DFT results

Calculations on MgZn4S3Te2 (R3m) with HSE06 yield a theoretical smallest direct gap of 1.274 eV.
Calculations on IrCo2Pt (R-3m) with PET-OMat-S (machine-learned potential) yield a lowest q = 0 optical phonon frequency ν<sub>opt</sub> (minus sign if imaginary) of 61.14 cm⁻¹.
With r2SCAN+rVV10, we obtain for zirconium at the niobium position (ZrNb) in NbPd<sub>2</sub> (#71) (1 of 9 replaced) an average DOS within approximately ±0.4 eV of the Fermi level of 0.607 states/eV per atom.
With mBEEF, we obtain for TaRu<sub>3</sub>Al<sub>2</sub> (#123) an average DOS within approximately ±0.2 eV of the Fermi level of 0.307 states/eV per atom.
With LDA, we obtain for a sheet of Mo4ReS9Te (Cm) (2 layers) a magnetization M of 0.00 Bohr magnetons per atom.
Calculations on Ti<sub>5</sub>MoN<sub>6</sub> (#139) with vdW-DF-C09 (remark: doubtful: it includes the strain energy of another functional's geometry) yield an E<sub>f</sub> of -1.09 eV atom⁻¹.
Calculations on LaPtGa3 (I4mm) with MACE-MPA-0 (machine-learned potential) yield a C<sub>44</sub> of 42.27 GPa, a polycrystalline Poisson's ratio ν (Hill average) of 0.313, a polycrystalline longitudinal sound velocity of 3.865 km s⁻¹, a polycrystalline transverse sound velocity of 2.015 km s⁻¹ and a Debye temperature from elastic wave velocities of 245.2 K.
Calculations on Ga2Al5SiP2Sb6 (Cm) (close pair) with PBEsol (remark: doubtful: the reference from which the result counts may be unsound) yield an E(pair) − E(isolated defects) of -0.179 eV.
Calculations on a (10-11) film of Ta2W3Mo2 (about 11 Å thick (on the ordered crystal's own axes), with Ti for the outermost Ta) with LDA yield a work function φ of 3.41 eV.
Calculations on a (010)-oriented surface of Ag<sub>2</sub>CrGaF<sub>8</sub> (#65) (thickness t = 3.8 Å) with r2SCAN+rVV10 (remark: doubtful: it includes the strain energy of another functional's geometry) yield an E<sub>surf</sub> of 0.22 J m⁻².
With HSE06, we obtain for a (110) slab of Hf<sub>3</sub>SiN (thickness ≈ 10 Å, indices referred to the ordered cell, Zr substituted for the outermost Hf) a theoretical energy band gap of 0.00 eV.
Calculations on Ba5TaNb3O15 (P3m1) with r²SCAN yield an atomic volume of 14.4 Å3/atom.